Simulation summary

CsRbCdPb [#11] / r2SCAN + spin-orbit coupling / VB spin splitting 0.00 meV / α (VB spin splitting) 0.00 eV Å / SOC-induced conduction-band spin splitting 0.00 meV / spin-splitting parameter α of the conduction band 0.00 eV Å
RbNaWS4 [#11] / r2SCAN + spin-orbit coupling / VB spin splitting 0.00 meV / α (VB spin splitting) 0.00 eV Å / SOC-induced conduction-band spin splitting 0.00 meV / spin-splitting parameter α of the conduction band 0.00 eV Å
Cs3Rb2KH6 [#12] / r2SCAN + spin-orbit coupling / VB spin splitting 0.00 meV / α (VB spin splitting) 0.00 eV Å / SOC-induced conduction-band spin splitting 0.00 meV / spin-splitting parameter α of the conduction band 0.00 eV Å
Zn2GaSbO6 [#146] / r2SCAN + spin-orbit coupling / VB spin splitting 7 meV / α (VB spin splitting) 0.07 eV Å / SOC-induced conduction-band spin splitting 0.00 meV
Na2CaHfH8 [#82] / r2SCAN + spin-orbit coupling / VB spin splitting 37 meV / SOC-induced conduction-band spin splitting 0.00 meV
SrBiGaS4 [#11] / r2SCAN + spin-orbit coupling / VB spin splitting 0.00 meV / α (VB spin splitting) 0.00 eV Å / SOC-induced conduction-band spin splitting 0.00 meV / spin-splitting parameter α of the conduction band 0.00 eV Å
CaWON2 [#1] / r2SCAN + spin-orbit coupling / VB spin splitting 17 meV / α (VB spin splitting) 0.15 eV Å / SOC-induced conduction-band spin splitting 34 meV
C4H7N3O4S [P21/c] / r2SCAN + spin-orbit coupling / VB spin splitting 0.00 meV / α (VB spin splitting) 0.00 eV Å / SOC-induced conduction-band spin splitting 0.00 meV / spin-splitting parameter α of the conduction band 0.00 eV Å
TlYMgBr6 [#163] / r2SCAN + spin-orbit coupling / VB spin splitting 0.00 meV / α (VB spin splitting) 0.00 eV Å / SOC-induced conduction-band spin splitting 0.00 meV / spin-splitting parameter α of the conduction band 0.00 eV Å
KPbAsCl6 [P312] / r2SCAN + spin-orbit coupling / VB spin splitting 0.00 meV / SOC-induced conduction-band spin splitting 0.00 meV
chondrodite Mg5Si2O8F2 / r2SCAN + spin-orbit coupling / VB spin splitting 0.00 meV / α (VB spin splitting) 0.00 eV Å / SOC-induced conduction-band spin splitting 0.00 meV / spin-splitting parameter α of the conduction band 0.00 eV Å
ordered Hg0.5Cd0.5Se [#8] / r2SCAN + spin-orbit coupling / VB spin splitting 0.00 meV / α (VB spin splitting) 0.65 eV Å / SOC-induced conduction-band spin splitting 7 meV / spin-splitting parameter α of the conduction band 0.96 eV Å
C3H3AgN2 [Pbca] / r2SCAN + spin-orbit coupling / VB spin splitting 0.00 meV / α (VB spin splitting) 0.00 eV Å / SOC-induced conduction-band spin splitting 0.00 meV / spin-splitting parameter α of the conduction band 0.00 eV Å
Mg(NO3)2·2H2O [P21/c] / r2SCAN + spin-orbit coupling / VB spin splitting 0.00 meV / α (VB spin splitting) 0.00 eV Å / SOC-induced conduction-band spin splitting 0.00 meV / spin-splitting parameter α of the conduction band 0.00 eV Å
K2NaTlO3 [P21/c] / r2SCAN + spin-orbit coupling / VB spin splitting 0.00 meV / α (VB spin splitting) 0.00 eV Å / SOC-induced conduction-band spin splitting 0.00 meV / spin-splitting parameter α of the conduction band 0.00 eV Å
Mg3CrH8 [P212121] / r2SCAN + spin-orbit coupling / VB spin splitting 4 meV / SOC-induced conduction-band spin splitting 3 meV
BaGa2O4 [#9] / r2SCAN + spin-orbit coupling / VB spin splitting 0.00 meV / α (VB spin splitting) 0.05 eV Å / SOC-induced conduction-band spin splitting 0.00 meV
CsBaScBr6 [P-31c] / r2SCAN + spin-orbit coupling / VB spin splitting 0.00 meV / α (VB spin splitting) 0.00 eV Å / SOC-induced conduction-band spin splitting 0.00 meV / spin-splitting parameter α of the conduction band 0.00 eV Å
C20H18N4O12S2 [#2] / r2SCAN + spin-orbit coupling / VB spin splitting 0.00 meV / α (VB spin splitting) 0.00 eV Å / SOC-induced conduction-band spin splitting 0.00 meV / spin-splitting parameter α of the conduction band 0.00 eV Å
Li2ZnSnO4 [#7] / r2SCAN + spin-orbit coupling / VB spin splitting 0.00 meV / SOC-induced conduction-band spin splitting 0.00 meV
C15H20O4S [#2] / r2SCAN + spin-orbit coupling / VB spin splitting 0.00 meV / α (VB spin splitting) 0.00 eV Å / SOC-induced conduction-band spin splitting 0.00 meV / spin-splitting parameter α of the conduction band 0.00 eV Å
C12H14N2O3 [#2] / r2SCAN + spin-orbit coupling / VB spin splitting 0.00 meV / α (VB spin splitting) 0.00 eV Å / SOC-induced conduction-band spin splitting 0.00 meV / spin-splitting parameter α of the conduction band 0.00 eV Å
orthorhombic SiSe2 [Ibam] / r2SCAN + spin-orbit coupling / VB spin splitting 0.00 meV / α (VB spin splitting) 0.00 eV Å / SOC-induced conduction-band spin splitting 0.00 meV / spin-splitting parameter α of the conduction band 0.00 eV Å
TlGa3I4 [#65] / r2SCAN + spin-orbit coupling / VB spin splitting 0.00 meV / α (VB spin splitting) 0.00 eV Å / SOC-induced conduction-band spin splitting 0.00 meV / spin-splitting parameter α of the conduction band 0.00 eV Å
Al2S3 [#12] / r2SCAN + spin-orbit coupling / VB spin splitting 0.00 meV / α (VB spin splitting) 0.00 eV Å / SOC-induced conduction-band spin splitting 0.00 meV / spin-splitting parameter α of the conduction band 0.00 eV Å
C18H16Cl2N2O10 [#2] / r2SCAN + spin-orbit coupling / VB spin splitting 0.00 meV / α (VB spin splitting) 0.00 eV Å / SOC-induced conduction-band spin splitting 0.00 meV / spin-splitting parameter α of the conduction band 0.00 eV Å
Tl2SrF8 [#12] / r2SCAN + spin-orbit coupling / VB spin splitting 0.00 meV / α (VB spin splitting) 0.00 eV Å / SOC-induced conduction-band spin splitting 0.00 meV / spin-splitting parameter α of the conduction band 0.00 eV Å
CsAlF4·2H2O [#15] / r2SCAN + spin-orbit coupling / VB spin splitting 0.00 meV / α (VB spin splitting) 0.00 eV Å / SOC-induced conduction-band spin splitting 0.00 meV / spin-splitting parameter α of the conduction band 0.00 eV Å
CaSn2F6 [C2/c] / r2SCAN + spin-orbit coupling / VB spin splitting 0.00 meV / α (VB spin splitting) 0.00 eV Å / SOC-induced conduction-band spin splitting 0.00 meV / spin-splitting parameter α of the conduction band 0.00 eV Å
C16H15NO5S [P-1] / r2SCAN + spin-orbit coupling / VB spin splitting 0.00 meV / α (VB spin splitting) 0.00 eV Å / SOC-induced conduction-band spin splitting 0.00 meV / spin-splitting parameter α of the conduction band 0.00 eV Å
Cs3ReO5 [Cmcm] / r2SCAN + spin-orbit coupling / VB spin splitting 0.00 meV / α (VB spin splitting) 0.00 eV Å / SOC-induced conduction-band spin splitting 0.00 meV / spin-splitting parameter α of the conduction band 0.00 eV Å
ordered Cs0.25Na0.75I [#65] / r2SCAN + spin-orbit coupling / VB spin splitting 0.00 meV / α (VB spin splitting) 0.00 eV Å / SOC-induced conduction-band spin splitting 0.00 meV / spin-splitting parameter α of the conduction band 0.00 eV Å